Computed values

| compound | space group | case | theory | remark | result |
|---|---|---|---|---|---|
| one Ag adatom on monolayer MoS2 stretched biaxially by 3% | - | - | transition-state theory on PBEsol with r2SCAN+rVV10's prefactor | the same calculation in r2SCAN+rVV10 missed its lab check on barriers | rate per path of hopping in the easiest direction (25 °C) 6.2e+10 s⁻¹ |
| gaseous Ti(NCO)4 | - | name: tetrakis(isocyanato)titanium | binary-encounter-Bethe (BEB) theory on G0W0 levels//ωB97X-D3(BJ) | not checked against measurements | electron-impact ionization rate coefficient (Maxwellian electrons, kT = 2 eV) 2.4e-16 m³/s; electron-impact ionization rate coefficient (Maxwellian electrons, kT = 3 eV) 2.5e-15 m³/s; electron-impact ionization rate coefficient (Maxwellian electrons, kT = 5 eV) 1.9e-14 m³/s; electron-impact ionization rate coefficient (Maxwellian electrons, kT = 10 eV) 1.2e-13 m³/s |
| (100) face of Si0.5Ge0.5 with a dimer reconstruction of 2×1 periodicity and one chemisorbed chlorine per dimer atom | - | one impact of a neutral 25 eV Ne atom, θ = 0°, impact point 0.1 Å from the uppermost Si atom, impact parameter 0.64 Å to an Cl at +1.9 Å and 0.10 Å to an Si at 0 Å relative to the top, Ts = 0 K | PBEsol on r2SCAN geometries | not checked against measurements; one trajectory, not a mean | lasting energy change (of the relaxed slab and whatever left it, at rest, over the untouched slab and the free projectile) 3.68 eV |
| monoclinic hafnium dioxide | - | In replacing Hf | DD-RSH-CAM | this charge state isn't settled | distance from the In atom to its nearest neighbour, O (charge +3) 2.00 Å; displacement of the In atom from the lattice site (charge +3) 0.73 Å |
| elementary step HCO* + * → CH* + O* on Ni2Al3(10-11) with Al termination | - | - | optB88-vdW//rev-vdW-DF2 | the same calculation in rev-vdW-DF2 missed its lab check | activation barrier from the adsorbed reactant 0.65 eV |
| reaction RhCp(CO)2* → Rh(CO)2* + (Cp)* on Rh(211) precovered with 7.9 NH per nm² | - | supercell area of 1.78 nm² | optB88-vdW//rev-vdW-DF2 | the same calculation in rev-vdW-DF2 missed its lab check on clean surfaces' barriers | energy of the transition state relative to the gas-phase reactant -1.94 eV |
| Ge dangling bond back-bonded to three Si atoms near the SiO2/relaxed Si0.75Ge0.25(001) interface | - | 0.5 Å into the Si0.75Ge0.25 from interface 2, total charge 0, reaction: Ge-H → bare Ge + H in a nearby bond | r2SCAN + harmonic transition-state theory | one path at one site in one model; more than one step, with one saddle converged; the products have a lower arrangement; only H's modes are counted; no tunnelling; the same calculation in HSE06 missed its lab check | kinetic isotope effect on the reverse rate, hydrogen over deuterium (at 125 °C) 1.6; kinetic isotope effect on the reverse rate, hydrogen over deuterium (at 400 °C) 1.5 |
| Al3InP4 | P-43m | Ir replacing Al, atomically ordered alloy | DFT-r2SCAN | this charge state isn't settled | Bader charge of the Ir atom (defect charge 0) -0.17 e; Bader charge of the Ir atom (defect charge -1) -0.22 e; Bader charge of the Ir atom (defect charge -2) -0.30 e |
| surface step NH3* + O* → NH2* + OH* on the Si/Ti-terminated (131) surface of C54 TiSi2, indexed with a < b < c | - | - | RPBE//rev-vdW-DF2 | - | activation barrier from the separately adsorbed reactants 1.32 eV |
| upward diffusion of subsurface phosphorus at the Si/Ti-terminated (0001) facet of Ti5Si3 | - | 2.1 P atoms/nm², from the lowest-energy site at a depth of 2.15–4.3 Å to the lowest-energy site within 2.15 Å below the surface | RPBE + harmonic transition-state theory on rescaled rev-vdW-DF2 geometries and vibrations | not checked against measurements | log10 of the rate constant in s⁻¹ (200 °C) -22.8; log10 of the rate constant in s⁻¹ (300 °C) -16.5; log10 of the rate constant in s⁻¹ (400 °C) -12.1 |
| added Mn atom in a-Si3N4 | - | energetically preferred site of each cell, arithmetic mean over cells | DD-PBE0 on r2SCAN geometries | not checked against measurements; a learned potential made the glass; the guest binds to a flaw of the glass in some cells; this method may prefer other sites | transition level above valence band (+2/0) 2.40 eV |
| (101)-oriented alpha-cristobalite SiO2 with a silanol number of 4.9 OH/nm2 (all single silanols) | - | reaction O-AlMe(OiPr)* + NH3 → O-AlMe(NH2)* + iPrOH (co-reactant's ligand exchange; following O-H* + AlMe2(OiPr) → O-AlMe(OiPr)* + CH4; the grafted Al is bonded to one O and one OH of the surface), cell area 1.63 nm² | transition-state theory on HSE06-D3(BJ)//r2SCAN+rVV10 | r2SCAN+rVV10 missed its lab check on barriers | log10 of the rate of crossing the barrier in s⁻¹ (from the gas at 1 Torr, per free site, 200 °C) 4.3; log10 of the rate of crossing the barrier in s⁻¹ (from the gas at 1 Torr, per free site, 300 °C) 3.9; log10 of the rate of crossing the barrier in s⁻¹ (from the gas at 1 Torr, per free site, 400 °C) 3.7; log10 of the rate constant of crossing the barrier in s⁻¹ (from the adsorbed state, 100 °C) 4.4; log10 of the rate constant of crossing the barrier in s⁻¹ (from the adsorbed state, 200 °C) 5.9; log10 of the rate constant of crossing the barrier in s⁻¹ (from the adsorbed state, 300 °C) 6.9 |
| Sr in place of Hf at the head-to-tail 90° domain wall on (011) in polar orthorhombic (Pca21) HfO2 | - | a twin that exchanges b and c, by the operation (a,c,b), charge -2, defect at (0, 0, 0) of the non-polar parent's cell, one defect per 74 Å² of wall, wall moving with oxygen staying in its cation tetrahedron | PBEsol on r2SCAN+rVV10 geometries | not checked against measurements; the periodic cell distorts the wall's potential step; the wall slides freely from some places; uncorrected for its images' field, which can attract the wall | highest overall climb for the wall to pass the defect (easier direction) 0.417 eV; highest overall climb for the wall to pass the defect (harder direction) 0.582 eV |
| one N atom on free-standing monolayer h-BN with a single B vacancy whose 3 rim atoms are replaced by O | - | at the transition state for permeation | r2SCAN+rVV10 | the highest hop lies on one face, not in the crossing; the top is a crossing of two spin states, not a saddle; changing places with one of the sheet's atoms may be far easier | distance from the sheet's mid-plane 1.80 Å; Bader charge of N -0.44 e; magnetic moment in the PAW sphere of N 0.91 μB; shortest distance from the guest N to the sheet's B 1.67 Å; largest displacement of an atom of the sheet 0.35 Å; deformation energy of the sheet 0.56 eV |
| hexagonal lanthanum(III) oxide | P-3m1 | Al-vacancy pair (Al_La–V_O), charge -1, spin 1/2, on the O site with 4 La at a mean 2.39 Å, about Cs symmetry, nucleus: La with 7 O at 2.33 to 2.73 Å, 3.85 Å from the atom with the most spin, mean of 2 alike | DFT-HSE06 | hardly checked against measurements for such a metal; the orbital term is left out, and may be large; the isotropic part lacks core polarization | isotropic ¹³⁹La hyperfine coupling a 15.9 MHz; axial ¹³⁹La hyperfine coupling b (A∥ = a + 2b) -0.37 MHz |
| interstitial C defect in the near-interface region of a SiO2/4H-SiC(11-20) stack | - | at a depth of 2.5 Å in amorphous SiO2 from interface 2, first shell of 2 O + 1 Si for defect charge +2 and 2 O + 1 Si for -2 | DFT-HSE06 | one site in one model; shallow levels aren't counted; includes a wider rearrangement of the stack; its rebonding leaves an atom further out short of a bond; the defect moves or rebonds away from this site | stable charge with the Fermi level at the VBM of 4H-SiC 1 e; stable charge with the Fermi level at the CBM of 4H-SiC -2 e |
| AlAs (F-43m) with Se on 3.12% of the As sites (6.8×10²⁰ cm⁻³) | - | periodic array of neutral dopants, at the undoped r2SCAN lattice, no spin-orbit coupling | LAK on r2SCAN geometries | not checked against measurements | dopant scattering potential for electrons (rms matrix element times cell volume, between states 1.11 Å⁻¹ apart and 0.00 eV from the band edge) 57 eV Å³ |
| oxygen-vacancy–chlorine complex near the interface of an amorphous HfO2 film on amorphous InGaZnO4 | - | depth in a-HfO2 = 5.7 Å, relative to interface 1 | DFT-HSE06 | one site in one model; the defect moves or rebonds away from this site; this method missed its lab check | isotropic O-17 hyperfine coupling of the atom with the most spin (charge state +2) -59.6 MHz |
| HZO (HfZrO4) | Pc | N-Si pair (N_O–Si_Hf), polar orthorhombic phase, Hf and Zr in alternate (001) planes, charge 0, spin 1/2, on the O site with 2 Hf and 1 Zr at a mean 2.11 Å, about C1 symmetry, nucleus: O with 1 Si at 1.72 Å, 1 Hf at 2.18 Å and 1 Zr at 2.52 Å, 2.4 Å from the atom with the most spin | DFT-HSE06 | this charge is never the stable one | isotropic ¹⁷O hyperfine coupling a -32.5 MHz; axial ¹⁷O hyperfine coupling b (A∥ = a + 2b) -12.8 MHz; quadrupole coupling eQVzz/h of ¹⁷O -3.95 MHz; field-gradient asymmetry η 0.70; net spin on the atom (in its Voronoi cell) 0.073 electrons; net s spin on the atom (in its PAW sphere) 0.004 electrons |
| hafnium disilicide (HfSi2) | Cmcm | (1 1 0) slab, C49, cell axes c < a < b, slab thickness 17.7 Å, cut between planes separated by 0.70 Å leaving Si outermost on both sides, surface reconstructed in 3.64 × 15.05 Å, Si atom 0.01 Å under the top atom of one face | DFT-r2SCAN | r2SCAN probably overstates the clean faces' magnetism; may depend on the slab's thickness; the slab may have begun to change phase, so it may depend on the thickness | Bader charge -0.06 e; shortest Si-Si distance 2.325 Å; atomic magnetic moment 0.00 μB |
| niobium diboride (NbB2) | P6/mmm | Ir interstitial migration | DFT-r2SCAN | - | magnetic moment of Ir (in the lowest state) 0 μB; relaxation volume (in the lowest state) 25.1 Å³; shortest Ir-B distance (in the lowest state) 2.00 Å |
| wurtzite gallium(III) nitride | P63mc | B-Be pair (B_Ga–Be_i), charge 0, atom: N with 1 B at 1.44 Å, 1 Be at 1.64 Å and 2 Ga at 1.97 Å, 1.4 Å from the defect | HSE06 ΔSCF on r2SCAN geometries | such values missed their lab check | core-level N 1s binding-energy shift (relative to the perfect crystal) -0.08 eV |
| hcp Ru symmetric tilt grain boundary with boundary plane (10-11) and tilt axis [1-210] | - | uniaxial tension normal to the boundary at 0 K, in-plane lattice fixed, 28-site bicrystal, narrowest width 2.7 Å, boundary spacing 14 Å | DFT-PBEsol | not checked against measurements | change in the ideal tensile strength from the perfect crystal's (that being pulled the same way in its smallest cell) -15.5 % |
| β-Si3N4 | P63/m | Ir on Si's site, charge -2, spin 1/2, about C1 symmetry, nucleus: Si with 4 N at 1.64 to 1.76 Å, 3.14 Å from the atom with the most spin | PBEsol on HSE06 geometries | the ground state is unsure; the isotropic part lacks core polarization | isotropic ²⁹Si hyperfine coupling a 7.16 MHz; axial ²⁹Si hyperfine coupling b (A∥ = a + 2b) -1.04 MHz |